LaRh2P2 (100) surface (space group I4/mmm, #139), 8.3 Å thick film | r2SCAN+SOC | DOS within ~0.2 eV of E_F 0.550 states/eV per atom
La2ZnIn (110) surface (space group P4/mmm, #123), 5.3 Å thick film | HSE12 (remark: doubtful: the cells may differ in a second way, such as a distortion that only some of them made, so their differences needn't come from the stated change) | DOS within ~0.2 eV of E_F 0.906 states/eV per atom
TiV3C2P2 (11-20) surface (space group P3m1, #156), 7.6 Å thick film | PBEsol | DOS within ~0.2 eV of E_F 0.670 states/eV per atom
HfZr3VN5 (110) surface (space group I4mm, #107), 6.7 Å thick film | HSE06 (remark: not the ground state) | DOS within ~0.2 eV of E_F 0.164 states/eV per atom | spin polarization P close to the Fermi level -10.07 % | maximum spin magnetic moment on a single atom 1.903 μ_B
PtNi5 (110) surface (space group P4/mmm, #123), 7.3 Å thick film | HSE06 (remark: doubtful: the run may have ended in a false, metastable or unconverged electronic or spin state) | DOS within ~0.2 eV of E_F 0.206 states/eV per atom | spin polarization P close to the Fermi level 6.09 % | maximum spin magnetic moment on a single atom 1.340 μ_B
Pt3Zn2 (space group R-3m), (10-11) surface, 9.7 Å film | LDA | DOS within ~0.2 eV of E_F 0.588 states/eV per atom
SrNi2P2 (100) surface (space group I4/mmm, #139), 11.7 Å thick film | PBEsol | DOS within ~0.2 eV of E_F 0.719 states/eV per atom
ScTa4Fe5 (101) surface (space group P4/mmm, #123), 8.9 Å thick film | HISS | DOS within ~0.2 eV of E_F 0.374 states/eV per atom | spin polarization P close to the Fermi level 22.55 % | maximum spin magnetic moment on a single atom 2.990 μ_B